Simulation summary

Ge1 O8 Sn3 (space group Cmmm, No. 65) was studied in PBE+D3(BJ), where its theoretical width of the largest electronic gap close to EF equals 0.766 eV and its theoretical energy gap between occupied and unoccupied states equals 0.766 eV.
A neutral As vacancy (next to 2 Al, 1 Ga and 1 In) in InGaAlAs3 (space group Cm) (36-atom cell) was studied in PBE+D3 (remark: doubtful: the moment doesn't fit the electron count, so bands are partly filled on this k-mesh), where its theoretical width of the largest electronic gap close to EF equals 0.442 eV and its theoretical energy gap between occupied and unoccupied states equals 0.000 eV.
As on the Se site (site 1 of 3) in Ga3 In1 S1 Se3 (space group P3m1, No. 156) (sublattice concentration 1/12) was studied in PBE+D3(BJ) (remark: doubtful: the moment doesn't fit the electron count, so bands are partly filled on this k-mesh), where its theoretical width of the largest electronic gap close to EF equals 0.529 eV and its theoretical energy gap between occupied and unoccupied states equals 0.000 eV.
Mg3Zn5O8 (space group P3m1) was studied in GGA-PBEsol, where its theoretical width of the largest electronic gap close to EF equals 1.343 eV and its theoretical energy gap between occupied and unoccupied states equals 1.343 eV.
Within GGA-PBE, I on the S site (site 2 of 4) in Ge1 S4 Sb2 (space group R3m, No. 160) (sublattice concentration 1/16) is found to have a theoretical width of the largest electronic gap close to EF of 0.204 eV and a theoretical energy gap between occupied and unoccupied states of 0.000 eV.
Within GGA-PBEsol, C substituting for N (site 1 of 8) in SnGe3Si2N8 (space group Pm) (12.5% C) is found to have a theoretical width of the largest electronic gap close to EF of 1.011 eV and a theoretical energy gap between occupied and unoccupied states of 0.000 eV.
C2 Pb1 Si1 (space group P-4m2, No. 115) was studied in HSE06@PBE, where its theoretical width of the largest electronic gap close to EF equals 1.725 eV and its theoretical energy gap between occupied and unoccupied states equals 1.725 eV.
Cl2 I1 Tl3 (space group P-6m2, No. 187) was studied in LDA, where its theoretical width of the largest electronic gap close to EF equals 1.866 eV and its theoretical energy gap between occupied and unoccupied states equals 1.866 eV.